Calculated properties

With r²SCAN, we obtain for IrRh₂Mg (Imm2, orthorhombic) an elastic constant C11 of 400 GPa, an elastic constant C12 of 117 GPa, an elastic constant C13 of 144 GPa, an elastic constant C22 of 432 GPa, an elastic constant C23 of 153 GPa and an elastic constant C33 of 356 GPa. With r²SCAN, we obtain for GaZnMg₂ (Amm2, orthorhombic) an elastic constant C44 of 24.2 GPa, an elastic constant C55 of 53.9 GPa and an elastic constant C66 of 32.9 GPa. Calculations on Au₂Ba₃Si₄ (C2/m, monoclinic) with r²SCAN yield an elastic constant C11 of 95.5 GPa, an elastic constant C12 of 41.9 GPa, an elastic constant C13 of 37.1 GPa, an elastic constant C22 of 95.0 GPa, an elastic constant C23 of 46.1 GPa and an elastic constant C33 of 102 GPa. Calculations on SmAsO₄ (samarium orthoarsenate) (I4₁/a, tetragonal) with r²SCAN yield an elastic constant C16 of -28.4 GPa.